DFT results

When glassy (HfO₂)₀.₇₆₅(La₂O₃)₀.₁₈₅(Ta₂O₅)₀.₀₄₉ is calculated with r²SCAN+rVV10 (remark: a learned potential made the glass), the specific heat capacity in the harmonic approximation at 500 K is 0.331 J/(g K) and the specific heat capacity in the harmonic approximation at 600 K is 0.340 J/(g K).

When amorphous aluminum oxynitride (N/(N+O) = 0.39) is calculated with r²SCAN+rVV10 (remark: a learned potential made the glass), the specific heat capacity in the harmonic approximation at 100 K is 0.204 J/(g K), the specific heat capacity in the harmonic approximation at 150 K is 0.376 J/(g K), the specific heat capacity in the harmonic approximation at 200 K is 0.533 J/(g K), the specific heat capacity in the harmonic approximation at 250 K is 0.665 J/(g K), the specific heat capacity in the harmonic approximation at room temperature is 0.771 J/(g K) and the specific heat capacity in the harmonic approximation at 400 K is 0.918 J/(g K).

When amorphous Ge<sub>0.42</sub>Te<sub>0.31</sub>Sb<sub>0.27</sub> is calculated with r²SCAN+rVV10 (remark: a learned potential made the glass; this method failed its lab check; its conductivities tend to be low), the κ<sub>AF</sub>(100 K) is 0.156 W/m-K, the κ<sub>AF</sub>(150 K) is 0.164 W/m-K, the κ<sub>AF</sub>(200 K) is 0.167 W/m-K, the κ<sub>AF</sub>(250 K) is 0.168 W/m-K, the κ<sub>AF</sub>(400 K) is 0.170 W/m-K and the κ<sub>AF</sub>(500 K) is 0.170 W/m-K.

When a F-on-O substitution in amorphous Si-N-O (40 at.% N and 20 at.% O, balance Si) (site-to-site average) is calculated with HSE06 (remark: this method missed its lab check in oxides; a learned potential made the glass; only 3 of 6 sites gave a value), the vertical transition level (0 → -1) relative to the valence band maximum is 4.74 eV and the vertical charge transition level below the CBM, charge 0 to -1 is -0.08 eV.